Simulation summary

The (1 1 0) face of AlCu2Mo (space group P4/mmm, no. 123) (3.9 Å thin film) was studied in DFT (PBE), where its calculated band gap equals 0.00 eV.